{"formula": "CsNpGe2Br8", "sg": "R-3", "xc": "r²SCAN+rVV10", "net spin moment [Bohr magnetons per atom]": 0.33}
{"formula": "AmCr2F12", "sg": "P-1", "xc": "r²SCAN+U+rVV10", "distance between the nearest chromium and fluorine atoms [Å]": 1.71, "distance between the nearest americium and fluorine atoms [Å]": 2.15}
{"formula": "LaPS", "sg": "Pnma", "xc": "r²SCAN", "interband part of Im ε(ω) at a photon energy of 3 eV": 5.5, "interband part of Im ε(ω) at a photon energy of 5 eV": 11}
{"formula": "Ca3Ga2O12Si3 garnet", "xc": "r²SCAN", "mean Bader basin volume V_Bader of Ca [Å^3]": 10.9, "mean Bader basin volume V_Bader of Ga [Å^3]": 6.8, "mean Bader basin volume V_Bader of Si [Å^3]": 2.9, "mean Bader basin volume V_Bader of O [Å^3]": 13.3}
{"formula": "Au2BaIn", "sg": "Pnma", "xc": "r²SCAN", "Ba 5p orbital occupancy per atom": 6.0, "E_F-referenced center of mass of the occupied Ba 5p partial DOS [eV]": -14.08, "Au 5d orbital occupancy per atom": 9.7, "E_F-referenced center of mass of the occupied Au 5d partial DOS [eV]": -4.67, "In 5s orbital occupancy per atom": 1.5, "E_F-referenced center of mass of the occupied In 5s partial DOS [eV]": -5.64}
{"formula": "CuSb5Ti10", "sg": "I422", "case": "Sb-121 Moessbauer spectrometry", "xc": "r²SCAN", "site-averaged isomer shift δ_IS (rel. to InSb) [mm/s]": 2.36}
{"formula": "BaCr6S8", "sg": "R-3", "xc": "r²SCAN", "mean Bader basin volume V_Bader of Ba [Å^3]": 26.3, "mean Bader basin volume V_Bader of Cr [Å^3]": 10.8, "mean Bader basin volume V_Bader of S [Å^3]": 25.3}
{"formula": "Sc4NiPt2Zn", "sg": "R-3m", "xc": "r²SCAN", "400–700 nm absorption cross section per volume of a sphere in water in the small-particle limit [μm²/μm³]": 24, "700–1350 nm absorption cross section per volume of a sphere in water in the small-particle limit [μm²/μm³]": 8.4}